Calculated properties

We ran hybrid DFT (HSE06) on Ge substituting for Si (8-fold site) in V3Ni4Si4 (Immm) (1 in 12) (remark: doubtful: it includes the strain energy of another functional's geometry) and found that its ΔE_sub is -1.45 eV.

When a Bi-for-Te substitution (4-fold site) in MoSn3S4Te4 (Cm, #8) (sublattice concentration 1/8) is calculated with DFT (r2SCAN), the ΔE_sub is 0.35 eV.